DFT-PBEsol run on ordered PbHf₀.₅Ti₀.₅O₃ [I4mm] finished: harmonic mean of the directional hole effective masses = 0.501 mₑ
DFT-r2SCAN run on ordered Ba₀.₅Sr₀.₅HfO₃ [Imm2], +1.12% [100]/[010] shear strain (remark: doubtful) finished: harmonic mean of the directional hole effective masses = 2.042 mₑ
DFT-PBEsol run on TiSi₂C₃ [P6₃mc] finished: harmonic mean of the directional hole effective masses = 0.782 mₑ, Voigt–Reuss–Hill shear modulus = 85.25 GPa, Hill-averaged Young's modulus = 223.8 GPa, elastic stiffness constant C11 = 384.6 GPa, elastic stiffness constant C12 = 115.8 GPa
TPSS run on Nb₂TaSbO₁₀ [Pm] finished: harmonic mean of the directional hole effective masses = 1.725 mₑ
revPBE run on LuTaO₄ (lutetium tantalate) [P-4m2] finished: harmonic mean of the directional hole effective masses = 1.449 mₑ
SCAN run on KGaF₄ (potassium tetrafluorogallate) [I-4m2] finished: harmonic mean of the directional hole effective masses = 3.735 mₑ
DFT (LDA) run on AlSb (aluminum antimonide), (001) plane strained biaxially by -4.5% finished: harmonic mean of the directional hole effective masses = 0.185 mₑ, elastic strain energy = 33.49 meV/atom, mean biaxial stress (tension positive) = -4.320 GPa; vs observed: unstrained AlSb (F-43m): hole mass 0.4 m_e
DFT-r2SCAN run on 1T-HfS2 [P-3m1] finished: harmonic mean of the directional hole effective masses = 0.660 mₑ